CoAuSn4 (P4/mmm, No. 123)
functional: PBEsol
formation energy from the elements: -0.13 eV/atom

Ba2Sc2Si2O (I4/mmm, No. 139)
functional: SevenNet-l3i5 (machine-learned potential)
frequency of the lowest Γ-point optical mode (negative values denote imaginary frequencies): -85.16 cm⁻¹

Hf2TaSn (Cmcm, No. 63)
functional: HSE06
formation energy from the elements: -0.23 eV/atom

VGe (P213, No. 198)
functional: PBEsol+DMFT
largest paramagnetic-state d-shell local moment at long times: 0.192 μ_B
maximum instantaneous local moment of a d shell: 1.911 μ_B
ratio of the quasiparticle effective mass to the band mass: 1.295